{"compound": "MnFeBr4", "system": "sheet, in-plane uniaxial ε = +2%, ⊥ shortest lattice translation", "method": "PBEsol", "Fermi-level density of states [states/eV per atom]": 0.874, "degree of spin polarisation around E_F [%]": -100, "maximum spin magnetic moment on a single atom [μ_B]": 4.348, "elastic strain energy [meV/atom]": 1.584, "σ_2D (uniaxial, tensile positive) [N/m]": 0.631}
{"compound": "CaCu5-type GdCu5", "method": "LDA+U", "remark": "doubtful", "Fermi-level density of states [states/eV per atom]": 1.110, "degree of spin polarisation around E_F [%]": 54.79}
{"compound": "fcc Ni", "method": "r²SCAN", "Fermi-level density of states [states/eV per atom]": 1.193, "Fermi-surface average of v_F [10⁵ m/s]": 3.686, "degree of spin polarisation around E_F [%]": -76.87, "Hill shear modulus [GPa]": 111.1, "Hill-averaged Young's modulus [GPa]": 285.5, "C11 [GPa]": 315.0, "experiment": "shear modulus = 76 GPa (electroformed), Young's modulus = 210 GPa (approximate), C11 = 250 GPa (298 K)"}
{"compound": "Al", "space_group": "Cmcm", "method": "TPSS", "Fermi-level density of states [states/eV per atom]": 0.401, "Fermi-surface average of v_F [10⁵ m/s]": 12.29}
{"compound": "MgLi3", "space_group": "P6_3/mmc", "method": "r2SCAN+SOC", "remark": "doubtful", "Fermi-level density of states [states/eV per atom]": 0.369}
{"compound": "Ba2TiNbSe6", "space_group": "P-3m1", "method": "LDA", "remark": "doubtful", "Fermi-level density of states [states/eV per atom]": 0.143}
{"compound": "LaCo2As2", "space_group": "I4/mmm", "system": "biaxial ε_∥ = -1.5%, (001) plane", "method": "PBEsol", "Fermi-level density of states [states/eV per atom]": 0.587, "degree of spin polarisation around E_F [%]": 11.67, "maximum spin magnetic moment on a single atom [μ_B]": 0.704, "elastic strain energy [meV/atom]": 2.566, "avg. in-plane stress (+ = tension) [GPa]": -1.314}
{"compound": "Co2ZrSi2", "space_group": "I4/mmm", "system": "+3% (001) biaxial strain, out-of-plane dimension fixed", "method": "PBEsol", "Fermi-level density of states [states/eV per atom]": 0.695, "elastic strain energy [meV/atom]": 31.64, "avg. in-plane stress (+ = tension) [GPa]": 11.70}